DFT results

Task: estimate the r2SCAN+D3(BJ)-ATM result for NaLiH4O2BrI (space group Pm, No. 6) (remark: doubtful: the cell and its end members may not have kept one structure).
Answer: Li2H4O2BrI–Na2H4O2BrI mixing energy (Pmm2 endmembers as reference) -0.868 meV atom⁻¹